Relaxed structures from a DFT study of interstitial Cu at the P core of the Lomer edge dislocation in InP (F-43m)

They can include metastable forms and reference structures, such as a clean host or a free molecule. Learned potentials proposed many of the starting structures, and made any amorphous part.

The defect in the dipole's cell (CuIn280P280, charge -1), relaxed in r2SCAN:
561
Lattice="20.6708 -20.9767 -2.0937 20.6722 20.9767 2.0832 0 0 16.707" pbc="T T T"
In 20.735 -18.721 0.019
P 18.742 -17.2 -0.015
P 22.889 -17.241 -0.011
In 21.265 -12.752 0
In 25.402 -12.786 0
In 17.199 -12.634 0
In 13.124 -12.445 -0.003
P 27.555 -11.345 -0.006
P 19.276 -11.193 -0.004
P 23.349 -11.249 -0.005
P 11.015 -11.09 -0.003
P 15.221 -11.089 -0.002
In 8.942 -6.912 -0.002
In 13.086 -6.911 -0.003
In 17.184 -6.826 -0.004
In 21.199 -6.732 -0.005
In 25.358 -6.726 -0.006
In 29.581 -6.658 -0.007
In 33.776 -6.664 -0.006
P 11.013 -5.531 -0.002
P 6.921 -5.427 -0.002
P 15.104 -5.43 -0.003
P 19.12 -5.223 -0.005
P 23.232 -5.218 -0.006
P 27.413 -5.171 -0.006
P 35.949 -5.182 -0.006
P 31.68 -5.073 -0.007
In 9.655 -1.221 -0.003
In 12.393 -1.223 -0.001
In 5.747 -0.837 0.011
In 16.317 -0.843 -0.004
In 20.471 -0.759 -0.005
In 38.642 -0.758 0.001
In 24.681 -0.727 -0.005
In 34.405 -0.655 -0.007
In 28.943 -0.644 -0.007
In 1.634 -0.756 0.109
P 20.239 -20.202 2.074
In 23.129 -15.767 2.089
In 19.011 -15.731 2.082
P 25.284 -14.305 2.081
P 21.115 -14.237 2.082
P 17.114 -14.081 2.08
In 27.547 -9.795 2.082
In 11.015 -9.687 2.086
In 15.211 -9.687 2.087
In 19.292 -9.746 2.085
In 23.365 -9.746 2.084
P 8.914 -8.318 2.086
P 13.114 -8.317 2.086
P 17.265 -8.249 2.085
P 21.309 -8.213 2.083
P 25.451 -8.249 2.082
P 29.614 -8.213 2.081
In 11.016 -4.123 2.086
In 7.061 -4.012 2.088
In 14.977 -4.012 2.085
In 18.894 -3.758 2.084
In 23.011 -3.73 2.082
In 27.26 -3.654 2.082
In 36.088 -3.667 2.083
In 31.676 -3.515 2.082
P 9.066 -2.57 2.085
P 12.966 -2.575 2.087
P 5.252 -2.272 2.09
P 16.784 -2.275 2.084
P 20.874 -2.213 2.083
P 25.038 -2.199 2.083
P 38.322 -2.215 2.091
P 29.351 -2.104 2.081
P 34.006 -2.11 2.083
In 8.521 2.016 2.09
In 13.539 2.01 2.086
In 4.242 2.201 2.104
In 17.828 2.186 2.084
In 22.007 2.219 2.084
In 26.086 2.262 2.083
In 37.293 2.256 2.08
In 29.91 2.76 2.084
In 33.466 2.755 2.078
P 11.024 3.21 2.087
P 6.476 3.622 2.09
P 15.581 3.614 2.085
P 19.85 3.721 2.085
P 23.973 3.783 2.083
P 27.803 4.078 2.084
P 35.577 4.072 2.077
P 31.691 4.473 2.08
In 8.944 8.013 2.087
In 13.094 8.008 2.086
In 17.312 8.171 2.086
In 21.443 8.209 2.084
In 25.502 8.334 2.084
In 29.578 8.533 2.081
P 11.019 9.603 2.086
P 15.156 9.621 2.087
P 19.359 9.719 2.084
P 23.426 9.779 2.084
P 27.477 9.885 2.081
In 17.328 14.231 2.087
In 21.501 14.233 2.083
In 25.514 14.155 2.079
P 19.459 15.739 2.092
P 23.572 15.767 2.078
In 20.707 -18.749 4.17
P 22.867 -17.252 4.169
P 18.738 -17.193 4.172
In 21.264 -12.76 4.171
In 25.397 -12.794 4.169
In 17.204 -12.647 4.171
In 13.125 -12.446 4.173
P 23.347 -11.253 4.171
P 27.551 -11.349 4.169
P 19.277 -11.198 4.171
P 11.016 -11.091 4.173
P 15.227 -11.097 4.172
In 8.945 -6.913 4.175
In 13.087 -6.91 4.173
In 17.185 -6.825 4.172
In 21.2 -6.732 4.171
In 25.359 -6.726 4.17
In 29.584 -6.656 4.169
In 33.782 -6.661 4.171
P 11.014 -5.531 4.174
P 6.926 -5.43 4.175
P 15.106 -5.43 4.173
P 19.121 -5.222 4.172
P 23.234 -5.218 4.171
P 27.414 -5.171 4.171
P 35.955 -5.179 4.172
P 31.683 -5.072 4.17
In 9.653 -1.22 4.174
In 12.39 -1.222 4.176
In 1.58 -0.752 4.193
In 5.734 -0.839 4.18
In 16.317 -0.842 4.173
In 20.471 -0.759 4.172
In 24.682 -0.727 4.172
In 38.689 -0.726 4.167
In 28.945 -0.644 4.169
In 34.421 -0.649 4.169
P 7.938 0.625 4.175
P 14.106 0.619 4.174
P 3.764 0.747 4.179
P 18.284 0.742 4.172
P 22.478 0.776 4.172
P 26.683 0.847 4.17
P 36.693 0.846 4.168
P 30.57 1.38 4.171
P 32.803 1.378 4.167
In 11.022 4.806 4.175
In 6.662 5.116 4.179
In 15.386 5.106 4.174
In 19.586 5.194 4.173
In 23.701 5.244 4.171
In 27.691 5.509 4.172
In 35.684 5.506 4.166
In 31.688 5.826 4.169
P 8.924 6.446 4.176
P 13.12 6.441 4.174
P 17.431 6.664 4.174
P 21.594 6.737 4.172
P 25.592 6.902 4.172
P 29.584 7.14 4.169
P 33.793 7.139 4.168
In 11.014 11.167 4.175
In 15.153 11.17 4.176
In 19.339 11.22 4.172
In 23.412 11.224 4.172
In 27.489 11.29 4.168
P 17.25 12.717 4.177
P 25.434 12.732 4.167
P 13.088 12.759 4.176
P 21.395 12.76 4.173
In 19.672 17.227 4.175
In 23.824 17.21 4.178
P 21.825 18.741 4.206
In 23.129 -15.767 6.25
P 20.239 -20.202 6.266
In 19.01 -15.732 6.262
P 25.284 -14.305 6.257
P 21.115 -14.237 6.26
P 17.114 -14.081 6.262
In 27.548 -9.794 6.255
In 11.017 -9.688 6.262
In 15.212 -9.688 6.258
In 19.292 -9.746 6.257
In 23.365 -9.746 6.257
P 8.916 -8.319 6.263
P 13.115 -8.318 6.26
P 17.265 -8.249 6.26
P 21.309 -8.213 6.258
P 25.451 -8.249 6.258
P 29.614 -8.214 6.256
In 11.017 -4.123 6.263
In 7.062 -4.012 6.263
In 14.978 -4.012 6.262
In 18.895 -3.758 6.261
In 23.012 -3.73 6.259
In 27.262 -3.653 6.259
In 36.104 -3.655 6.256
In 31.681 -3.513 6.257
P 9.067 -2.571 6.261
P 12.967 -2.575 6.263
P 5.254 -2.274 6.264
P 16.785 -2.275 6.261
P 20.875 -2.213 6.26
P 25.039 -2.199 6.26
P 38.337 -2.199 6.254
P 29.353 -2.103 6.257
P 34.013 -2.107 6.257
In 8.515 2.015 6.263
In 13.538 2.01 6.262
In 4.225 2.197 6.265
In 17.828 2.186 6.261
In 22.007 2.22 6.261
In 26.086 2.262 6.259
In 37.294 2.261 6.255
In 29.91 2.759 6.26
In 33.464 2.757 6.255
P 11.022 3.209 6.263
P 6.467 3.619 6.263
P 15.581 3.614 6.262
P 19.85 3.721 6.262
P 23.973 3.784 6.26
P 27.804 4.077 6.26
P 35.574 4.073 6.254
P 31.689 4.474 6.257
In 8.944 8.014 6.263
In 13.095 8.008 6.263
In 17.313 8.172 6.262
In 21.443 8.21 6.26
In 25.503 8.334 6.26
In 29.579 8.533 6.257
P 11.019 9.603 6.263
P 15.157 9.62 6.264
P 19.36 9.719 6.26
P 23.427 9.779 6.26
P 27.478 9.885 6.256
In 25.523 14.146 6.26
In 17.338 14.24 6.264
In 21.505 14.237 6.261
P 23.584 15.749 6.263
P 19.468 15.75 6.266
In 20.735 -18.722 8.322
P 22.889 -17.241 8.35
In 21.265 -12.752 8.342
In 25.402 -12.786 8.338
In 17.199 -12.634 8.342
P 27.555 -11.345 8.343
P 19.276 -11.193 8.346
P 23.349 -11.249 8.346
P 15.221 -11.089 8.348
In 13.088 -6.912 8.349
In 17.185 -6.826 8.348
In 21.2 -6.732 8.347
In 25.359 -6.726 8.346
In 29.583 -6.657 8.344
In 33.782 -6.661 8.344
P 15.106 -5.43 8.35
P 19.121 -5.223 8.348
P 23.233 -5.218 8.347
P 27.414 -5.171 8.347
P 35.955 -5.179 8.34
P 31.683 -5.073 8.344
In 9.654 -1.22 8.349
In 1.58 -0.752 8.338
In 5.734 -0.839 8.348
In 16.317 -0.843 8.349
In 20.471 -0.759 8.348
In 24.682 -0.727 8.348
In 38.689 -0.727 8.342
In 28.945 -0.644 8.346
In 34.421 -0.649 8.345
P 18.285 0.742 8.349
P 22.478 0.776 8.349
P 26.683 0.847 8.347
P 36.693 0.846 8.343
P 30.569 1.38 8.348
P 32.803 1.378 8.343
In 11.022 4.806 8.35
In 6.661 5.116 8.348
In 15.386 5.106 8.35
In 23.701 5.245 8.348
In 27.691 5.51 8.348
In 35.684 5.507 8.343
In 31.687 5.827 8.346
P 21.594 6.737 8.348
P 25.593 6.903 8.349
P 29.583 7.142 8.346
P 33.793 7.139 8.345
In 19.34 11.22 8.349
In 23.412 11.224 8.349
In 27.494 11.284 8.347
P 25.439 12.724 8.347
P 21.394 12.759 8.349
In 19.69 17.243 8.35
In 23.818 17.217 8.348
P 21.834 18.76 8.349
P 18.742 -17.2 8.359
In 13.124 -12.445 8.35
P 11.015 -11.09 8.351
In 8.946 -6.913 8.351
P 11.016 -5.532 8.351
P 6.926 -5.43 8.351
In 12.391 -1.222 8.352
P 7.939 0.624 8.351
P 14.106 0.619 8.35
P 3.764 0.747 8.35
In 19.587 5.195 8.35
P 8.923 6.446 8.351
P 13.12 6.441 8.351
P 17.432 6.664 8.351
In 11.015 11.167 8.351
In 15.155 11.171 8.351
P 17.253 12.719 8.35
P 13.089 12.758 8.351
In 19.003 -15.702 10.423
In 23.146 -15.733 10.416
P 25.299 -14.29 10.43
P 21.117 -14.226 10.434
P 17.103 -14.064 10.432
In 27.548 -9.794 10.432
In 11.015 -9.686 10.44
In 15.211 -9.686 10.437
In 19.292 -9.745 10.435
In 23.366 -9.745 10.434
P 8.914 -8.318 10.441
P 13.113 -8.317 10.439
P 17.265 -8.248 10.437
P 21.309 -8.213 10.436
P 25.451 -8.248 10.434
P 29.614 -8.213 10.433
In 11.016 -4.123 10.439
In 7.06 -4.012 10.438
In 14.977 -4.012 10.438
In 18.894 -3.759 10.437
In 23.011 -3.731 10.435
In 27.26 -3.654 10.435
In 36.089 -3.667 10.429
In 31.675 -3.516 10.433
P 9.066 -2.571 10.437
P 12.966 -2.575 10.44
P 5.252 -2.272 10.438
P 16.784 -2.276 10.438
P 20.874 -2.213 10.437
P 25.038 -2.199 10.437
P 38.322 -2.215 10.418
P 29.351 -2.104 10.434
P 34.005 -2.11 10.431
In 8.522 2.016 10.435
In 13.54 2.009 10.438
In 4.242 2.201 10.425
In 17.828 2.186 10.437
In 22.007 2.22 10.437
In 26.086 2.262 10.436
In 37.293 2.256 10.43
In 29.91 2.76 10.436
In 33.465 2.756 10.431
P 11.024 3.21 10.438
P 6.476 3.622 10.438
P 15.581 3.614 10.438
P 19.85 3.721 10.438
P 23.973 3.784 10.436
P 27.803 4.078 10.436
P 35.577 4.072 10.432
P 31.69 4.474 10.434
In 8.944 8.013 10.439
In 13.095 8.007 10.438
In 17.313 8.172 10.439
In 21.443 8.21 10.437
In 25.502 8.334 10.437
In 29.578 8.533 10.436
P 11.019 9.602 10.439
P 15.157 9.62 10.439
P 19.36 9.719 10.438
P 23.427 9.779 10.438
P 27.477 9.885 10.438
In 25.523 14.145 10.434
In 17.338 14.24 10.437
In 21.505 14.237 10.436
P 23.585 15.749 10.432
P 19.468 15.75 10.433
P 20.205 -20.204 10.454
In 1.638 -0.758 12.425
In 20.738 -18.539 12.521
P 22.927 -17.191 12.522
P 18.689 -17.15 12.525
In 25.402 -12.784 12.523
In 21.266 -12.75 12.524
In 17.2 -12.635 12.525
In 13.124 -12.444 12.527
P 27.556 -11.344 12.522
P 19.277 -11.193 12.524
P 23.35 -11.248 12.524
P 11.015 -11.09 12.528
P 15.222 -11.09 12.526
In 8.942 -6.912 12.529
In 13.085 -6.911 12.527
In 17.184 -6.826 12.526
In 21.199 -6.732 12.524
In 25.358 -6.726 12.523
In 29.581 -6.658 12.522
In 33.776 -6.664 12.521
P 11.012 -5.53 12.528
P 6.921 -5.427 12.528
P 15.104 -5.43 12.527
P 19.12 -5.223 12.526
P 23.233 -5.218 12.524
P 27.413 -5.171 12.524
P 35.949 -5.182 12.518
P 31.68 -5.073 12.521
In 9.654 -1.222 12.525
In 12.391 -1.222 12.528
In 5.748 -0.837 12.517
In 16.317 -0.843 12.526
In 20.471 -0.759 12.525
In 38.64 -0.758 12.509
In 24.681 -0.727 12.525
In 34.404 -0.655 12.521
In 28.943 -0.644 12.522
P 7.944 0.628 12.526
P 14.106 0.619 12.527
P 18.284 0.742 12.525
P 3.78 0.757 12.518
P 22.477 0.776 12.526
P 26.682 0.847 12.524
P 36.676 0.844 12.517
P 30.566 1.382 12.525
P 32.799 1.379 12.52
In 11.023 4.806 12.527
In 6.663 5.113 12.527
In 15.386 5.105 12.527
In 19.586 5.194 12.527
In 23.701 5.245 12.525
In 27.69 5.51 12.525
In 35.683 5.507 12.519
In 31.687 5.827 12.522
P 8.924 6.445 12.528
P 13.12 6.441 12.527
P 17.431 6.664 12.527
P 21.594 6.737 12.525
P 25.592 6.902 12.526
P 29.583 7.141 12.524
P 33.792 7.14 12.522
In 11.015 11.167 12.527
In 15.153 11.17 12.526
In 19.339 11.22 12.526
In 23.412 11.224 12.526
In 27.489 11.29 12.526
P 17.25 12.717 12.523
P 25.434 12.732 12.528
P 13.088 12.759 12.526
P 21.395 12.76 12.525
In 19.672 17.228 12.524
In 23.823 17.21 12.517
P 21.825 18.743 12.492
P 20.202 -20.202 14.594
In 19.004 -15.703 14.627
In 23.145 -15.734 14.63
P 25.299 -14.29 14.615
P 21.117 -14.226 14.615
P 17.103 -14.065 14.616
In 27.547 -9.794 14.612
In 11.014 -9.686 14.616
In 15.21 -9.686 14.615
In 19.292 -9.745 14.614
In 23.365 -9.745 14.614
P 8.913 -8.317 14.617
P 13.113 -8.317 14.616
P 17.264 -8.248 14.615
P 21.309 -8.213 14.613
P 25.451 -8.248 14.612
P 29.613 -8.213 14.611
In 11.014 -4.123 14.616
In 7.062 -4.012 14.617
In 14.976 -4.012 14.615
In 18.894 -3.759 14.614
In 23.011 -3.731 14.613
In 27.259 -3.654 14.612
In 36.081 -3.672 14.609
In 31.672 -3.518 14.611
P 9.065 -2.569 14.615
P 12.965 -2.575 14.617
P 5.263 -2.254 14.617
P 16.783 -2.276 14.615
P 20.873 -2.213 14.613
P 25.037 -2.199 14.614
P 38.317 -2.224 14.608
P 29.349 -2.104 14.611
P 34 -2.113 14.611
In 8.52 2.016 14.616
In 13.539 2.009 14.616
In 4.232 2.189 14.619
In 17.827 2.186 14.614
In 22.006 2.219 14.614
In 37.279 2.242 14.609
In 26.085 2.262 14.613
In 29.908 2.76 14.614
In 33.463 2.756 14.608
P 11.023 3.21 14.616
P 6.468 3.617 14.617
P 15.581 3.614 14.615
P 19.849 3.721 14.615
P 23.972 3.783 14.613
P 27.802 4.078 14.614
P 35.576 4.072 14.608
P 31.688 4.474 14.611
In 8.944 8.014 14.616
In 13.095 8.008 14.616
In 17.312 8.171 14.615
In 21.443 8.209 14.614
In 25.502 8.334 14.614
In 29.578 8.533 14.612
P 11.019 9.603 14.616
P 15.156 9.621 14.616
P 19.359 9.719 14.614
P 23.426 9.779 14.614
P 27.477 9.885 14.613
In 17.327 14.231 14.613
In 21.501 14.233 14.615
In 25.513 14.155 14.616
P 19.459 15.738 14.607
P 23.572 15.767 14.618
P 7.944 0.628 16.706
P 14.106 0.619 16.705
P 18.284 0.742 16.702
P 3.779 0.757 16.719
P 22.477 0.776 16.702
P 26.682 0.847 16.701
P 36.677 0.843 16.701
P 30.566 1.381 16.702
P 32.799 1.378 16.697
In 11.023 4.806 16.705
In 6.663 5.113 16.707
In 15.386 5.106 16.704
In 19.586 5.195 16.704
In 23.7 5.244 16.702
In 27.69 5.51 16.702
In 35.683 5.507 16.697
In 31.686 5.827 16.699
P 8.924 6.446 16.705
P 13.12 6.441 16.704
P 17.431 6.664 16.704
P 21.594 6.737 16.702
P 25.592 6.902 16.703
P 29.583 7.141 16.7
P 33.792 7.139 16.698
In 11.014 11.167 16.705
In 15.152 11.169 16.705
In 19.337 11.218 16.703
In 23.412 11.223 16.702
In 27.489 11.289 16.701
P 17.249 12.716 16.704
P 25.433 12.73 16.701
P 13.087 12.758 16.705
P 21.393 12.757 16.703
In 19.661 17.2 16.702
In 23.858 17.223 16.701
P 21.809 18.756 16.703
Cu 20.714 20.788 16.701
